Calculated properties

When TlFrCl₃(110) (Fm3̄m) (7.8 Å film) is calculated with HISS, the theoretical VBM–CBM gap is 3.39 eV.

When a 2D sheet of SnTiHf₂S₈ (C2/m) (1 layer) is calculated with optB88-vdW, the electron band mass is 0.37 m0.

We ran DFT (LDA) on substitutional Si on the As site in a sheet of InAsS₃ (1 in 4) (remark: doubtful) and found that its work function φ is 5.35 eV.

We ran DFT-HSE06 on substitutional Hf on the Ti site in cubic Laves phase Cr₂Ti (1 in 8) and found that its mean density of states in a window of roughly ±0.4 eV centred on EF is 0.404 states/eV per atom.

When AgCuPt₃Ti (Pm) is calculated with EAM (force field) (remark: doubtful: it relaxed to a cell whose proportions differ from the given one's by over 8%), the energy relative to the composition-weighted average of TiPt₃Ag₂ and TiPt₃Cu₂ in their Cmmm forms is 12.67 meV atom⁻¹.

When substitutional Y on the La site (11-fold site) in Cu₂Ni₅La₅ (C2/m) (1 in 15) is calculated with r²SCAN+SOC, the mean density of states in a window of roughly ±0.4 eV centred on EF is 0.664 states/eV per atom.

We ran DFT-r2SCAN on neutral C at an interstitial site in ZrGe (Cmcm) (24-atom cell) and found that its displacement d_max of the most displaced host atom is 0.150 angstrom.

When the (10-10) surface of Ag2V3S6Te (P-62m) (14.1 Å film) is calculated with DFT-r2SCAN, the surface energy γ is 0.98 J/m^2.

We ran DFT-r2SCAN on substitutional Ge on the Si site (site 1 of 4) in ordered Sn₀.₂Si₀.₈C (Cm) (1 in 12) and found that its lattice parameter a is 10.56 angstrom, its cell parameter along the b axis is 3.178 angstrom, its lattice parameter c is 7.814 angstrom, its mean dopant-site bond length (CN = 4) is 1.981 angstrom and its change in average atomic volume is 0.987 %.

When neutral antisite Co on the Sc sublattice in Al₃CoSc₂ (P6₃/mmc) (36-atom cell, from the pure elements) is calculated with DFT-PBEsol, the defect formation enthalpy ΔHf is 1.70 eV.

When neutral antisite Ge on the Sn sublattice in SnGe₅ (Pmm2) (24-atom cell, Sn-rich) is calculated with DFT-HSE06 (remark: doubtful: it includes the strain energy of another functional's geometry), the defect formation enthalpy ΔHf is -0.19 eV.

When Zn₂CuMgSe₄ (I4̄2m) is calculated with DFT (LDA) (remark: doubtful: it includes the strain energy of another functional's geometry), the enthalpy of formation is -0.59 eV/atom.

When InIr₈La₃ (R3m) is calculated with DFT-PBEsol, the mean density of states in a window of roughly ±0.4 eV centred on EF is 0.946 states/eV per atom.

When Pt₃V(001) (P2₁/m) (8.9 Å film) is calculated with r²SCAN+rVV10 (remark: doubtful), the mean density of states in a window of roughly ±0.2 eV centred on EF is 0.876 states/eV per atom, the spin polarization around the Fermi energy is 21.41 % and the maximum local spin moment is 1.583 μB.

We ran DFT-r2SCAN on Ga₂Au₂Y(100) (P4/nmm) (6.4 Å film) and found that its average nearest-neighbor distance ⟨dNN⟩ is 2.676 angstrom, its slab thickness between the outermost nuclei is 5.405 angstrom and its shortest interatomic distance is 2.505 angstrom.

When a neutral S vacancy in a sheet of In2S2Se (35-atom cell) is calculated with DFT (LDA) (remark: doubtful), the work function φ is 5.41 eV.

When the (100) surface of Pd3Bi (Pmma) (21.1 Å film) is calculated with DFT-PBEsol, the surface energy γ is 1.07 J/m^2.

We ran DFT-r2SCAN on Bi₃SbGe₂O₁₀ (P1) (remark: doubtful) and found that its directionally averaged hole effective mass (harmonic mean) is 4.440 m0.

We ran DFT-HSE06 on half-Heusler CdNaAs(110) (18.4 Å film) and found that its electron affinity (EA) is 3.35 eV.

We ran r²SCAN+D4 on Sr2CaAsPO8 (R3m) and found that its theoretical VBM–CBM gap is 5.29 eV.

When Fe substituting for Mo (site 1 of 3) in Mo2STe3 (P-6m2) (1 in 12) is calculated with rVV10, the theoretical highest occupied to lowest unoccupied eigenvalue gap is 0.000 eV.

When In₂PdHf (P4/mmm) is calculated with MS-PBEl, the mean density of states in a window of roughly ±0.4 eV centred on EF is 0.414 states/eV per atom.

When Mo₅Ta(112̄0) (P3̄m1) (8.9 Å film) is calculated with rev-vdW-DF2, the work function φ is 4.78 eV.

When SnZnCa(001) (Pnma) (4.0 Å film) is calculated with DFT-r2SCAN, the ionisation energy is 2.88 eV.

We ran TM on In₂ZnPd₈ (C2/m) (remark: doubtful: it includes the strain energy of another functional's geometry) and found that its enthalpy of formation is -0.42 eV/atom.

When Ni₂NbSi₂(100) (I4/mmm) (7.2 Å film) is calculated with DFT-HSE06 (remark: doubtful: it includes the strain energy of another functional's geometry), the surface energy γ is 2.64 J/m^2.

We ran DFT-PBEsol on substitutional S on the O site (next to 1 Ga and 2 Ge) in alpha-Ga₄GeO₈ (1 in 24) and found that its theoretical largest gap near EF is 2.115 eV and its theoretical highest occupied to lowest unoccupied eigenvalue gap is 2.115 eV.

When InAl₃Pt₄Ta₄ (P4̄3m) is calculated with DFT-r2SCAN, the enthalpy of formation is -0.71 eV/atom.

We ran DFT-r2SCAN on HgB₂SnO₆ (R3̄) and found that its electron band mass is 0.44 m0.

Measurements on SnO2 (tetragonal, P42/mnm) find a formation enthalpy of -577.63 kJ/mol (298 K). We ran DFT-HSE06 on SnO₂ (Fd3̄m) and found that its enthalpy of formation is -1.49 eV/atom.

We ran DFT-PBEsol on substitutional Zn on the Ga site in hexagonal GaYO₃ (P6₃cm) (1 in 6) and found that its total magnetization of the cell is 1 μB and its maximum local spin moment is 0.153 μB.

When a neutral N vacancy defect (site 4 of 5) in Zr₃Hf₃CN₅ (Pmm2) (24-atom cell) is calculated with optB88-vdW, the mean density of states in a window of roughly ±0.4 eV centred on EF is 0.317 states/eV per atom.